{"compound": "gas-phase reaction Hf(NEtMe)(OMe)3 → Hf(NHMe)(OMe)3 + C2H4", "method": "ωB97M-V//PBE0-D3(BJ)", "remark": "not checked against measurements", "Gibbs free energy of reaction at 500 K and 1 bar [kJ/mol]": -3, "Gibbs free energy of reaction at 700 K and 1 bar [kJ/mol]": -38}